Simulation summary

monoclinic Pd₂PtCo₃O₆ (C2/m) by r²SCAN (remark: doubtful: it includes the strain energy of another functional's geometry) => energy of mixing from PdCoO2 and PtCoO2 in the R-3m structure 2.177 meV/atom
monoclinic PdPt₂Co₃O₆ (C2/m) by GGA-PBEsol => energy of mixing from PdCoO2 and PtCoO2 in the R-3m structure 2.183 meV/atom